First-principles data

1. a-Na<sub>2</sub>Si<sub>2</sub>O<sub>5</sub>, reaction Si-O + H2O → Si-OH + H-O of one molecule with one Si-O bond, for one 1.57 Å Si–O bond chosen for a low-energy transition state, attacked Si bonded to 4 O, leaving O bonded to 1 Si and 3 Na at 119°, 119° and 120° to that bond: PBE0-D3(BJ) on r²SCAN+rVV10 geometries (remark: a learned potential made the glass) theoretical gap of the cell at Γ (before the molecule comes) 6.00 eV, theoretical gap of the cell at Γ (with the molecule beside it, before it reacts) 5.98 eV